Calculated properties

## MgSnN2 in P3m1
r2SCAN meta-GGA results
c44: 53.79 GPa
ν_H: 0.286
polycrystalline longitudinal sound velocity: 6.437 km/s
transverse wave speed c_T in a polycrystalline solid: 3.525 km/s
Debye characteristic temperature from elastic data: 485.1 K

## IrNi2Cu2Al5 in Cm, under biaxial strain of -1% in the (001) plane
DFT (PBE) results
longest Al bond length in the first coordination shell: 3.103 Å
(001) out-of-plane strain: 0.699 %

## MnCoPd3Ni3 in P-4m2
r2SCAN meta-GGA results
V/N: 12.8 Å³ per atom

## L10 NiFe in P4/mmm, under biaxial strain of +3% in the (100) plane
r2SCAN meta-GGA results
total magnetic moment per atom: 1.75 μB/atom
experiment: unstrained Fe0.5Ni0.5 (alloy, Fm-3m): saturation moment per atom = 1.56 μB (single crystal, 300 K, disordered, volume magnetization)